When Mg interstitial at the c-screw threading dislocation of gallium nitride (space group P6₃mc) (pure screw, b = [0001] along its own line, minimum-energy core found, single defect in a cell 10.4 Å long along the line) is calculated with HSE06 on r2SCAN geometries (remark: not checked against measurements), the thermodynamically stable defect charge state at the core, midgap Fermi level is 0.00 e, the lowest-formation-energy charge state in the bulk crystal, EF at midgap is 2 e, the core-site defect level (+2/0) above bulk Ev is 1.52 eV and the core-site defect level (0/-2) above bulk Ev is 2.84 eV.
When Ru interstitial in hydrogenated amorphous silicon (a-Si:H, 10 at.% H) (midgap Fermi level) is calculated with r2SCAN (remark: not checked against measurements; a learned potential made the glass), the energetically favored charge state is 0.00 e.
We ran r2SCAN on an additional ruthenium atom in the amorphous ZrO₂ matrix (midgap Fermi level) (remark: not checked against measurements; a learned potential made the glass) and found that its energetically favored charge state is 2 e.
We ran DD-PBE0 on r2SCAN geometries on an extra Na atom in hydrogenated amorphous carbon (a-C:H) with 36% H (Fermi level at mid-gap) (remark: not checked against measurements; the glass is a bond-switching model) and found that its energetically favored charge state is 1 e.
When an extra Li atom in amorphous Al2O3 (Fermi level at mid-gap) is calculated with r2SCAN+rVV10 on r2SCAN geometries (remark: not checked against measurements; a learned potential made the glass), the energetically favored charge state is 1 e.
We ran r2SCAN on an additional ruthenium atom in the amorphous TiO₂ matrix (midgap Fermi level) (remark: not checked against measurements; a learned potential made the glass) and found that its energetically favored charge state is 4 e.
We ran r2SCAN+rVV10 on r2SCAN geometries on an additional molybdenum atom in the amorphous Si₂N₂O matrix (midgap Fermi level) (remark: not checked against measurements; a learned potential made the glass; no lower charge was tried; the guest binds to a flaw of the glass in some cells) and found that its energetically favored charge state is 0.00 e.
When O on N's site at the threading mixed (a+c) dislocation in AlN (space group P63mc) (Burgers vector 1/3⟨11-23⟩, line along [0001], glide plane (1-100), lowest core structure found, one defect per 10.0 Å of line) is calculated with HSE06 on r2SCAN geometries (remark: not checked against measurements), the thermodynamically stable defect charge state at the core, midgap Fermi level is 1 e, the lowest-formation-energy charge state in the bulk crystal, EF at midgap is 1 e, the core-site defect level (+1/-1) above bulk Ev is 3.64 eV and the +1/-1 charge-state transition energy in the bulk crystal, away from the dislocation, referenced to the bulk valence band edge is 5.13 eV.
When an additional lithium atom in the amorphous La₂O₃ matrix (midgap Fermi level) is calculated with PBEsol on r2SCAN geometries (remark: not checked against measurements; a learned potential made the glass), the energetically favored charge state is 1 e.
We ran r2SCAN on an additional magnesium atom in the amorphous InGaZnO₄ matrix (midgap Fermi level) (remark: not checked against measurements; a learned potential made the glass) and found that its energetically favored charge state is 2 e.
We ran r2SCAN on an extra La atom in amorphous sp²-bonded BN (Fermi level at mid-gap) (remark: not checked against measurements; the glass is a bond-switching model) and found that its energetically favored charge state is 1 e.
When an interstitial Na atom in amorphous hydrogenated silicon nitride, a-SiN:H, containing 20 at.% H (midgap Fermi level) is calculated with DD-PBE0 on r2SCAN geometries (remark: not checked against measurements; the glass is a bond-switching model; the guest binds to a flaw of the glass in some cells), the energetically favored charge state is 1 e.
When an additional aluminum atom in the amorphous ZrO₂ matrix (midgap Fermi level) is calculated with r2SCAN (remark: not checked against measurements; a learned potential made the glass), the energetically favored charge state is 3 e.
When Mg substituting for Si at the Lomer dislocation in silicon (space group Fd3̄m) (Burgers vector 1/2⟨110⟩, line along ⟨110⟩, glide plane (001), core structure: 5/7 ring, one defect per 15.4 Å of line) is calculated with HSE06 on r2SCAN geometries (remark: not checked against measurements; the crystal between the cell's cores is strongly sheared), the thermodynamically stable defect charge state at the core, midgap Fermi level is -1 e, the lowest-formation-energy charge state in the bulk crystal, EF at midgap is -1 e, the core-site defect level (-1/-2) above bulk Ev is 0.66 eV, the +1/0 charge-state transition energy in the bulk crystal, away from the dislocation, referenced to the bulk valence band edge is 0.24 eV, the 0/-1 charge-state transition energy in the bulk crystal, away from the dislocation, referenced to the bulk valence band edge is 0.45 eV and the -1/-2 charge-state transition energy in the bulk crystal, away from the dislocation, referenced to the bulk valence band edge is 0.81 eV.
We ran HSE06 on r2SCAN geometries on C_Ga at the perfect screw dislocation in gallium arsenide (space group F4̄3m) (Burgers vector 1/2⟨110⟩, line along ⟨110⟩, core structure: glide set, reconstructed with a double period, one defect per 16.0 Å of line) (remark: not checked against measurements) and found that its thermodynamically stable defect charge state at the core, midgap Fermi level is 1 e, its lowest-formation-energy charge state in the bulk crystal, EF at midgap is 1 e, its core-site defect level (+1/-1) above bulk Ev is 0.72 eV, its +1/0 charge-state transition energy in the bulk crystal, away from the dislocation, referenced to the bulk valence band edge is 1.20 eV and its 0/-1 charge-state transition energy in the bulk crystal, away from the dislocation, referenced to the bulk valence band edge is 1.21 eV.
When an interstitial Co solute atom in organically modified silicate glass (SiCOH) with two methyl groups to every three Si (midgap Fermi level) is calculated with DD-PBE0 on r2SCAN geometries (remark: not checked against measurements; the glass is a bond-switching model; a higher charge may be more stable), the energetically favored charge state is 1 e.